{"formula": "ZnRh5Fe4", "sg": "P4/mmm", "xc": "DFT-PBEsol", "E_f [eV atom⁻¹]": -0.08}
{"formula": "Cs2MnF2Cl4", "sg": "I4/mmm", "xc": "DFT-HSE06", "E_f [eV atom⁻¹]": -1.96}
{"formula": "HfW3Mo4N8", "sg": "Pm", "xc": "DFT-r2SCAN", "E_f [eV atom⁻¹]": -0.55}
{"formula": "K4TlInCl6", "sg": "C2/m", "xc": "DFT (LDA)", "remark": "doubtful: it includes the strain energy of another functional's geometry", "E_f [eV atom⁻¹]": -1.70}
{"formula": "InCuAu2", "sg": "I4/mmm", "xc": "BEEF-vdW", "remark": "doubtful: it includes the strain energy of another functional's geometry", "E_f [eV atom⁻¹]": -0.04}
{"formula": "Cr2B", "sg": "I4/mcm", "xc": "DFT-PBEsol", "E_f [eV atom⁻¹]": -0.42}
{"formula": "Zn2Al2Au2Sc3", "sg": "Cm", "xc": "DFT-HSE06", "remark": "doubtful: it includes the strain energy of another functional's geometry", "E_f [eV atom⁻¹]": -0.64}
{"formula": "PtRhGe", "sg": "F-43m", "xc": "r2SCAN+SOC", "E_f [eV atom⁻¹]": -0.48}
{"formula": "PtSbSe", "sg": "P3m1", "xc": "BEEF-vdW", "remark": "doubtful: it includes the strain energy of another functional's geometry", "E_f [eV atom⁻¹]": -0.30}
{"formula": "Hg4Rb3Cs", "sg": "P1", "xc": "DFT-HSE06", "E_f [eV atom⁻¹]": -0.22}
{"formula": "VNb2TaN4", "sg": "P-6m2", "xc": "DFT-PBEsol", "E_f [eV atom⁻¹]": -1.30}
{"formula": "Mo4W2Nb", "sg": "I4mm", "xc": "PET-OMat-S (machine-learned potential)", "E_f [eV atom⁻¹]": -0.04}
{"formula": "GaInBa2O5", "sg": "Cm", "xc": "DFT-PBEsol", "E_f [eV atom⁻¹]": -2.21}
{"formula": "Pd4YSr3", "sg": "Cm", "xc": "optB88-vdW", "remark": "doubtful: it includes the strain energy of another functional's geometry", "E_f [eV atom⁻¹]": -0.80}
{"formula": "Pd5Te", "sg": "C2/m", "xc": "DFT-HSE06", "remark": "doubtful: it includes the strain energy of another functional's geometry", "E_f [eV atom⁻¹]": -0.39}
{"formula": "CoFe2Ge", "sg": "F-43m", "xc": "r2SCAN+rVV10", "E_f [eV atom⁻¹]": -0.12}
{"formula": "Ag2CuSn3", "sg": "R-3c", "xc": "DFT-HSE06", "E_f [eV atom⁻¹]": 0.08}
{"formula": "Ga4Al4As6BiSb", "sg": "Pm", "xc": "PBEsol+D3(BJ)", "remark": "doubtful: it includes the strain energy of another functional's geometry", "E_f [eV atom⁻¹]": -0.17}
{"formula": "PdTaTe2", "sg": "P2_1/c", "case": "sheet, 1-layer-thick film", "xc": "r2SCAN+D3(BJ)", "E_f [eV atom⁻¹]": -0.29}
{"formula": "Au6Pd2SrBa7", "sg": "Fmm2", "xc": "DFT-r2SCAN", "E_f [eV atom⁻¹]": -0.75}
{"formula": "Cu9NiPt2", "sg": "P-3m1", "xc": "r2SCAN+rVV10", "E_f [eV atom⁻¹]": -0.08}
{"formula": "orthorhombic perovskite GaYO3", "xc": "DFT-PBEsol", "E_f [eV atom⁻¹]": -2.85}
{"formula": "Ga2ZnSe3Te", "sg": "C2", "xc": "SCAN", "remark": "doubtful: it includes the strain energy of another functional's geometry", "E_f [eV atom⁻¹]": -0.61}
{"formula": "TiS5", "sg": "Cmcm", "xc": "DFT (LDA)", "remark": "doubtful: it includes the strain energy of another functional's geometry", "E_f [eV atom⁻¹]": -0.90}
{"formula": "Zr8C5N3", "sg": "R-3m", "xc": "PET-OMAD-S (machine-learned potential)", "E_f [eV atom⁻¹]": -1.39}
{"formula": "Sn3AlIr2Cd2", "sg": "Cm", "xc": "vdW-DF-C09", "remark": "doubtful: it includes the strain energy of another functional's geometry", "E_f [eV atom⁻¹]": -0.20}
{"formula": "As4SO3", "sg": "P1", "xc": "HSE06+D3(BJ)", "E_f [eV atom⁻¹]": -0.46}
{"formula": "Al2PtRhLa", "sg": "P4/nmm", "xc": "r2SCAN+rVV10", "remark": "doubtful: it includes the strain energy of another functional's geometry", "E_f [eV atom⁻¹]": -1.11}
{"formula": "Sc2CuC2", "sg": "C2/m", "xc": "MACE-MPA-0 (machine-learned potential)", "E_f [eV atom⁻¹]": -0.21}
{"formula": "Pb2KCsBr6", "sg": "Amm2", "xc": "r2SCAN+D3(BJ)", "E_f [eV atom⁻¹]": -1.65}
{"formula": "Ir2CoMo2Si4", "sg": "Imm2", "xc": "DFT-r2SCAN", "E_f [eV atom⁻¹]": -0.37}
{"formula": "Mo3GeSi5", "sg": "Imm2", "xc": "r2SCAN+SOC", "E_f [eV atom⁻¹]": -0.40}